Calculated properties

PtCu in P3m1, +0.75% biaxial strain in the (0001) plane; r2SCAN meta-GGA; unit-cell parameter a 2.726 Å; c-axis lattice parameter 12.83 Å; mass density 15.59 g/cm^3; nearest-neighbor distance averaged over all atoms 2.585 Å; minimum first-shell distance around Pt 2.625 Å; maximum first-shell bond length around platinum 2.895 Å [lab value: unstrained PtCu (rhombohedral mineral, R-3m): density = 15.63 g/cm³ (calculated from X-ray cell)]